HfSnO$_4$ (space group Cmmm, #65), temperature: 300, grain: 20, mass of: Sn, mass: 178.5 | Boltzmann equation in PET-MAD, on a structure that the potential relaxed and DFT didn't, with Sn's mass set to 178.5 | mean LTC at room temperature and 20 nm grain size from BTE calculations with a machine-learned force field after changing the mass of one element: 9.78 W/m-K
ordered Ga$_{0.2}$Al$_{0.8}$N (space group R3m, #160), temperature: 300, grain: 20, mass of: Ga, mass: 27.0 | Boltzmann equation in PET-MAD, on a structure that the potential relaxed and DFT didn't, with Ga's mass set to 27 | mean LTC at room temperature and 20 nm grain size from BTE calculations with a machine-learned force field after changing the mass of one element: 32.06 W/m-K
rhombohedral LaAlO$_3$ (space group R$\bar{3}$c, #167), temperature: 300, grain: 20, mass of: Al, mass: 58.9 | Boltzmann equation in PET-MAD, on a structure that the potential relaxed and DFT didn't, with Al's mass set to 58.9 | mean LTC at room temperature and 20 nm grain size from BTE calculations with a machine-learned force field after changing the mass of one element: 5.42 W/m-K